| Compound | Symmetry | Case | Theory | Remark | Result |
|---|---|---|---|---|---|
| monoclinic YNaSn2S4 | P2/m, monoclinic | - | SevenNet-l3i5 (machine-learned potential) | - | bulk modulus B 50 GPa |
| hexagonal TlGaSeTe | P-6m2, hexagonal | - | MACE-MPA-0+D3(BJ) (machine-learned potential) | - | E_f -0.25 eV per atom |
| tetragonal Ta2CrOs | P4/mmm, tetragonal | - | optB86b-vdW | - | N(E) within ~0.2 eV of EF 0.368 states/eV per atom; mean Fermi velocity ⟨vF⟩ 3.889 10⁵ m/s |
| monoclinic Sc4SSe5 | C2/m, monoclinic | - | DFT-PBEsol | - | E_f -1.70 eV per atom |
| trigonal Fe3Al2Si | P-3m1, trigonal | (0001)-plane biaxial strain: +1% | DFT (r2SCAN) | - | atomic volume 11.2 Å^3/atom |
| orthorhombic Hg2GeSiAs4 | Fmm2, orthorhombic | - | PET-OMat-S (machine-learned potential) | - | bulk modulus B 54 GPa |
| hexagonal Ni7Ge | P-6m2, hexagonal | - | DFT (LDA) | - | atomic volume 10.3 Å^3/atom |
| Sc4RuPd2Zn | R-3m | - | hybrid DFT (HSE06) | - | bulk modulus B 111 GPa |
| hexagonal LuNi3Si2 | P6/mmm, hexagonal | (0001)-plane biaxial strain: +0.5% | DFT-PBEsol | - | N(E) within ~0.2 eV of EF 0.665 states/eV per atom; energy difference ΔE with respect to the unstrained lattice 0.425 meV per atom; avg. in-plane stress (+ = tension) 1.518 GPa |
| monoclinic Hg5Sn2S7 | C2/m, monoclinic | under an applied pressure of 2 GPa | mTASK | - | N(E) within ~0.4 eV of EF 0.219 states/eV per atom |
| tetragonal Ta5Mn4Ir | P4/mmm, tetragonal | - | MACE-MPA-0 (machine-learned potential) | without LO-TO splitting | highest optical phonon frequency at Γ 256 1/cm |
| monoclinic NiMo2Si2 | C2/m, monoclinic | - | PET-OMat-S (machine-learned potential) | - | softest optical mode frequency at q = 0 (negative if unstable) 130.2 1/cm |
| monoclinic MgBi2O4 | C2/m, monoclinic | under an applied pressure of 3 GPa | r²SCAN0+SOC | - | atomic volume 13.7 Å^3/atom |
| Fe3CoNi12 | P4/mmm | - | DFT (r2SCAN) | - | N(E) within ~0.4 eV of EF 0.730 states/eV per atom; spin polarisation in the vicinity of the Fermi level -61.85 %; Hill-averaged shear modulus GH 104.1 GPa; Hill-averaged Young's modulus 268.6 GPa; C11 292.0 GPa; C12 184.5 GPa |
| TiPtNi2Al4 | R3m | - | rMS-RPBEl | - | N(E) within ~0.2 eV of EF 0.636 states/eV per atom |
| hexagonal GaAlAs2 | P63mc, hexagonal | - | r²SCAN+D3(BJ) | - | atomic volume 21.8 Å^3/atom |
| La2RhPdB2N2 | C2 | - | r²SCAN+D3(BJ)-ATM | - | calculated band-gap energy 0.00 eV |
| tetragonal Sc3AuIn2 | P4/mmm, tetragonal | - | DFT (r2SCAN) | - | atomic volume 21.4 Å^3/atom |
| monoclinic PdPt2AsTe | P21/m, monoclinic | - | DFT (r2SCAN) | - | average first-shell bond length around the Pt site 2.838 Å |
| rhombohedral BiAlO3 | R3c | +2.4% uniaxial strain along [11-20] | hybrid DFT (HSE06) | - | calculated smallest valence-to-conduction band gap at the same k-point 4.018 eV; orientationally averaged effective hole mass (harmonic average) 1.362 mₑ; energy difference ΔE with respect to the unstrained lattice 3.685 meV per atom; σ_uniaxial (tensile > 0) 4.584 GPa |
| trigonal Nb2Re2Se5Te3 | P3m1, trigonal | - | rev-vdW-DF2 | doubtful | largest on-site spin moment 0.293 Bohr magnetons |
| MgZnGa | I4mm | - | DFT-PBEsol | - | density ρ 5.019 g/cm³; avg. NN distance rNN 2.778 Å; lattice constant a 3.447 Å; unit-cell edge length c 8.877 Å; average nearest-neighbor distance at the 14-coordinate Zn site 3.030 Å |
| Hf3CrSe8 | P-3m1 | - | rev-vdW-DF2 | - | N(E) within ~0.4 eV of EF 0.340 states/eV per atom; spin polarisation in the vicinity of the Fermi level 49.37 %; largest on-site spin moment 2.645 Bohr magnetons |
| trigonal Ag2ReF6 | P-3m1, trigonal | - | SevenNet-0+D3(BJ) (machine-learned potential) | doubtful: it relaxed to a cell whose proportions differ from the given one's by over 8%; without LO-TO splitting | highest optical phonon frequency at Γ 566 1/cm |